Simulation summary

At the DFT (r2SCAN) level, La₃FeGaS₇ (P6₃, no. 173) shows an energy above hull of 0.0 meV/atom, a cohesive energy of 5.20 eV/atom and a density of 4.64 g/cm³.
According to DFT (r2SCAN), an In–Sn defect pair (In_Ga–Sn_Ga) in wurtzite GaN (P6₃mc, no. 186) has a binding energy (positive if they attract) (In_Ga(0) + Sn_Ga(+1) → In_Ga–Sn_Ga(+1)) of -0.03 eV.